First-principles data

| Crystal | Space group | Theory | m_e* [m_e] |
|---|---|---|---|
| Ba9La2S12 | C2/m | r²SCAN+rVV10 | 0.55 |
| BiGeF7 | P21 | r²SCAN | 0.90 |
| In2GaAlS4 | I-4 | r²SCAN+rVV10 | 0.40 |
| Rb2PbNpO6 | Fm-3m | r²SCAN | 1.80 |
| Ba2MgBi2 | Ibam | r²SCAN+rVV10 | 0.45 |
| TlInGa2I4 | P2/m | r²SCAN+rVV10 | 0.30 |
| Sr2ZnBiN | P21/m | r²SCAN+rVV10 | 0.76 |
| FeTi3V2(PO4)6 | R3 | r²SCAN+U | 20.00 |
| MnFe3Te4 | Cm | r²SCAN | 2.60 |
| Ca4GeN4 | P-1 | r²SCAN | 0.38 |
| BaAuScTe2Se | Cmcm | r²SCAN+rVV10 | 0.75 |
| Ga2Te2S | Cc | r²SCAN+rVV10 | 0.39 |
| Ba3(Te2O5)(TeO3)Br2 | Pnma | r²SCAN | 4.60 |
| Mg2PH | R-3m | r²SCAN | 0.43 |
| YIn2AlSe6 | C2/c | r²SCAN+rVV10 | 0.67 |
| TlSn2VF8 | P-1 | r²SCAN+U | 12.00 |
| Sr2MnZrO6 | Fm-3m | r²SCAN+U | 0.55 |
| BaLuGe4N7 | P63mc | r²SCAN | 0.27 |
| RbMoF6 | Immm | r²SCAN+U | 30.00 |
| MgZrN2 | Pnma | r²SCAN | 0.62 |
| C22H28Br2N4O2PtS2 | P-1 | r²SCAN+rVV10 | 4.30 |
| TlTmS2 | R-3m | r²SCAN+rVV10 | 0.86 |
| C10H8N2O5 | Ima2 | r²SCAN+rVV10 | 3.60 |
| Bi3InSe6 | R3m | r²SCAN+rVV10 | 0.20 |
| CsYSe3O8 | P-1 | r²SCAN | 2.00 |
| Rb2ZrTe3 | P21/c | r²SCAN+rVV10 | 0.59 |
| KErTe2 | R-3m | r²SCAN+rVV10 | 0.47 |
| K2Be3Se4 | P2/c | r²SCAN | 0.46 |
| LiSr2IO6 | C2/m | r²SCAN | 0.74 |
| Ba2Sr2Bi2Se | I4/mmm | r²SCAN+rVV10 | 0.31 |
| Eu2H3Br | P-3m1 | r²SCAN | 0.59 |
| ordered In1.5Al0.5O3 | R-3 | r²SCAN | 0.25 |